Computed values

formula & space group & method & elastic constant C11 [GPa] & elastic constant C12 [GPa] & elastic constant C13 [GPa] & elastic constant C22 [GPa] & elastic constant C23 [GPa] & elastic constant C33 [GPa] \\
\hline
Ba2 Bi2 Sr1 & No. 36 & r2SCAN+rVV10 and r2SCAN & 49.9 & 20.8 & 20.0 & 40.5 & 17.4 & 15.8 \\